Computed values

[r2SCAN] HfTaV4 in P4/mmm: formation energy from the elements = 0.0 eV/atom
[r2SCAN] orthorhombic Cs2(NO2)(NO3) in Ima2: bulk modulus B_0 = 19 GPa
[r²SCANh] Bi17Sc6GaO36 in P1: calculated energy gap = 3.4 eV
[r2SCAN] orthorhombic Bi2GeO5 in Cmc21: bulk modulus B_0 = 67 GPa
[PBEsol] rhombohedral Sc3S2 in R-3m: bulk modulus B_0 = 89 GPa
[r2SCAN] monoclinic Na3ErV2O8 in P21/c: volume per atom = 13 Å³/atom
[r2SCAN] tetragonal Hf2Co2Ga in P4/mbm: root-mean-square band velocity at E_F = 2.76 10⁵ m/s
[r2SCAN] Zn2SnGeN4 in Pmn21 (remark: no self-trapped carrier was found): E_ST (hole) = 0.00 eV
[r²SCAN+rVV10] monoclinic Ba3Pb2S7 in P21/c: net magnetic moment μ = 0.0 Bohr magnetons per atom
[r²SCAN+U] cubic LaMn3Ga4O12 in Im-3: volume per atom = 10 Å³/atom
[r²SCAN+rVV10] tetragonal SrNi2As2 in I4/mmm: volume per atom = 18 Å³/atom
[r2SCAN] MgSnN2 in Pna21: ρ = 5.11 g/cm³, energy relative to competing phases = -108 meV per atom, atomization energy per atom = 4.12 eV/atom
[r2SCAN] β-niobium hemicarbide in P-31m, He at an interstitial site: E_b of one added He atom = -3.07 eV, effective volume of one added helium atom = 2.3 Å³, total magnetic moment of the cell with one extra He atom relative to the pristine cell = 0.00 Bohr magnetons
[r2SCAN] tetragonal Zr4TaAl3(321) surface in I4/mcm: surface energy γ = 1.9 J/m^2
[r2SCAN] monoclinic BaPbSi2O6(101) surface in P21: surface energy γ = 0.7 J/m^2
[BEEF-vdW, on RPBE's structures] rhombohedral CaNi4O8(0001) surface in R-3m: BEEF-vdW hydrogen adsorption energy E_ads = -0.88 eV